Calculated properties

According to r2SCAN + T-matrix and Boltzmann transport, substitutional sulfur on the carbon site in 4H-silicon carbide in P6₃mc (4H polytype, hexagonal (h) C site, charge +2, no free-carrier scattering, 1e20 defects/cm³, averaged over directions) (remark: this method missed its lab check on dopants that give free carriers) has a phonon thermal conductivity at 300 K with the defect's mass mismatch but unchanged force constants of 342 W m⁻¹ K⁻¹.